First-principles data

C (space group Fd-3m), Al on C's site next to a vacancy of C, charge -2, spin 1/2, about C2h symmetry, nucleus: C with 4 C at 1.53 to 1.55 Å, 2.45 Å from the atom with the most spin, mean of 4 alike; HSE06 hybrid DFT; isotropic ¹³C hyperfine coupling constant: 7.26 MHz; ¹³C anisotropic hyperfine parameter b (A∥ = a + 2b): 1.77 MHz; ∫(ρ↑ − ρ↓) dV over the atom's Voronoi cell: 0.011 electrons; PAW-sphere s spin population of the atom: 0.001 electrons; local p-channel spin population (PAW-sphere projection): 0.008 electrons
4H-silicon carbide, Mg<sub>Si</sub>–Si<sub>C</sub> center, 4H polytype, charge -1, spin 1/2, on the quasi-cubic site of C and the quasi-cubic site of Si, about C3v symmetry, nucleus: C with 4 Si at 1.92 to 1.95 Å and 1 Mg at 2.41 Å, 4.82 Å from the atom with the most spin; r²SCAN on HSE06 geometries (remark: in a test radical the isotropic part was over 25% off the all-electron value); isotropic ¹³C hyperfine coupling constant: 22.6 MHz; ¹³C anisotropic hyperfine parameter b (A∥ = a + 2b): 0.31 MHz
o-hafnium oxide (space group Pca2<sub>1</sub>), C<sub>O</sub>–Mg<sub>Hf</sub> center, charge +1, spin 1/2, on the O site with 3 Hf at a mean 2.10 Å, about C1 symmetry, nucleus: C with 2 O at 1.39 to 1.41 Å, 1 Mg at 2.22 Å and 1 Hf at 2.26 Å, part of the defect and with the most spin; DD-PBE0 on HSE06 geometries (remark: the electron may be partly the host's own); isotropic ¹³C hyperfine coupling constant: 70.6 MHz; ¹³C anisotropic hyperfine parameter b (A∥ = a + 2b): 62.0 MHz; ∫(ρ↑ − ρ↓) dV over the atom's Voronoi cell: 0.572 electrons